According to r²SCAN + a Boltzmann size-effect model, B2 PdIn (averaged over orientations, single crystal with fully diffuse surfaces) (remark: not checked against measurements; its bulk resistivity comes from a calculation that missed its lab check) has a resistivity of a 5 nm wide square wire at 295 K of 28.1 μΩ cm, a resistivity of a 10 nm wide square wire at 295 K of 19.1 μΩ cm, a resistivity of a 20 nm wide square wire at 295 K of 14.5 μΩ cm and a resistivity of a 50 nm wide square wire at 295 K of 11.8 μΩ cm.
At the r2SCAN level, a Pt dopant on a Mg site in MgO (magnesia) in Fm-3m (in its lowest form at each charge) (remark: not checked against measurements) shows a relaxation volume of the defect with charge +2, electron chemical potential at the VBM of 5.5 Å³, a relaxation volume ΔV_rel of the +2 charge state, Fermi energy at the conduction band edge of 25.1 Å³, a sensitivity of the defect formation energy to biaxial tensile strain in the (001) plane, charge state +2, electron chemical potential at the VBM of -79 meV/% and a formation energy strain slope, uniaxial tension ∥ [110], q = +2, EF − E_VBM = 0 of -37 meV/%.
At the HSE06 level, interstitial O in InGaZnO4 in P2/m (Ga and Zn ordered in rows, charge -1, spin 1/2, about Cs symmetry, nucleus: O with 1 Ga at 1.82 Å, 1 O at 2.08 Å, 2 Zn at 2.15 to 2.17 Å and 1 In at 2.31 Å, 2.08 Å from the atom with the most spin) (remark: this charge is never the stable one; the state is in doubt) shows a local p-channel spin population (PAW-sphere projection) of 0.394 electrons.
At the HSE06 level, near-interfacial V_O defect with one N atom added, a-Al2O3 on a-InGaZnO4 (1.4 Å into the amorphous Al2O3 from interface 2) (remark: one site in one model; a metastable level; the glass itself may hold the carrier; this method missed its lab check) shows an ε(+1/0) − E_VBM, a-InGaZnO4 of 0.82 eV.
At the r2SCAN level, magnesium-doped InAs (F-43m) with a dopant concentration of 2.8×10²⁰ atoms/cm³ (1.56% of the indium replaced) (periodic array of neutral dopants, at the undoped r2SCAN+rVV10 lattice, no spin-orbit coupling) (remark: not checked against measurements) shows a VBM shift upon doping, with host-core alignment of 0.016 eV, a valence-band-edge spectral weight after doping of 99 %, a Mg character at the top of the valence band of 0.1 %, a dopant-induced CB edge shift (host-core reference) of 0.051 eV, a spectral weight retained by the conduction band edge of 98 % and a Mg character at the bottom of the conduction band of 0.2 %.
According to HSE06-D3(BJ)//r²SCAN+rVV10, the reaction O-SiMe3* + MgCp2 → O-Mg(C5H5)* + Si(C5H5)Me3 (inhibitor's displacement; following O-H* + SiMe3(NMe2) → O-SiMe3* + HNMe2; the grafted Si is bonded to one O of the surface) on α-cristobalite SiO2(101) with 4.9 single silanols per nm² (1.63 nm² cell) (remark: not checked against measurements) has an E_ads of the unreacted molecule (negative = bound) of -0.91 eV, a ΔE_rxn from the separated reactants to the separated products of 0.56 eV, a reaction energy for the lowest-energy site found, between separated reactants and separated products of 0.46 eV, a reaction energy from separated reactants to adsorbed products, before desorption of -0.34 eV and an energy cost of desorbing the gaseous product from the surface of 0.89 eV.
According to ωB97M-V without VV10//ωB97X-D3(BJ), gaseous PI (name: phosphorus monoiodide) (remark: not checked against measurements) has a static electronic polarizability (αxx + αyy + αzz)/3 of 9.26 Å³.
At the r²SCAN-D4//ωB97X-D3(BJ) level, the gas-phase reaction HfI4 + cyclo[NHSiH2NHSiH2] → Hf(NHSiH2NHSiH2I)I3 (second reactant: a molecular model of a silazane ring of two Si; surface modeled: silicon nitride) (remark: not checked against measurements; a structure keeps a stray imaginary mode) shows an enthalpic barrier at 298 K from infinitely separated reactants along the singlet reaction path of -7.5 kJ mol⁻¹.
At the HSE06 level, a Si dangling bond (backed by two Si and one O) with B in place of the Si near the interface of HfO2 on Si(001) (0.6 Å into the Si from interface 2, the lower (001) face of Si against HfO2) (remark: one site in one model; not checked against measurements) shows a passivation reaction energy (negative if exothermic) exchanging atoms with α-rhombohedral B and Si (Fermi level at mid-gap of Si) of -0.44 eV.
According to ωB97M-V/SMD//B3LYP-D4 with 12 explicit outer waters, [WO(HO2)(H2O2)(O2)(OH)] dissolved in water (roughly pentagonal bipyramidal, singlet, ligand bound by 3 O and 2 OH, protonated at O and coordinated O ×2; ligand, in any protonation state: peroxide) has a sum of IAO charges on the outer-shell water molecules of 0.25 e.
At the rev-vdW-DF2 on r²SCAN+rVV10 geometries level, the reaction S-S + HF → S-F + H-S of one molecule with one S-S bond in amorphous phase of GeS2 (at one 2.02 Å bond picked for a low product and as typical, with the attacked S bonded to 1 S and 1 Ge, and the leaving S to 1 S and 1 Ge at an angle of 105° to the bond) (remark: the same calculation in r2SCAN+rVV10 missed its lab check on reaction energies; a learned potential made the glass) shows an E(product) − E(empty glass) − E(free molecule) of 0.82 eV.
At the rev-vdW-DF2 level, an ordered monolayer of the phosphonic acid C2H7O3P (R-PO(OH)2 → RPO3H* + H*, R = ethyl, H* on a surface anion) on HfO2(001) (monoclinic, clean surface) (2.53 molecules per nm², 2 per cell) (remark: this kind of calculation missed its lab check; protons moved, so the layer isn't quite the equation's product; includes a rearrangement of the surface) shows a SAM thickness (uncoated surface's top atom to molecules' top atom, H atoms excluded) of 3.4 Å.